1. Hf$_4$C$_3$N in #221, v$_\text{Hf}^{0}$ (next to 6 C), 32-site supercell, all Δμ = 0 relative to the elemental phases: r2SCAN formation energy 8.52 eV
2. GaAl$_2$As$_3$ in #119, Al$_\text{Ga}^{0}$, 30-site supercell, all Δμ = 0 relative to the elemental phases: RPBE (remark: doubtful: it includes the strain energy of another functional's geometry) formation energy -0.30 eV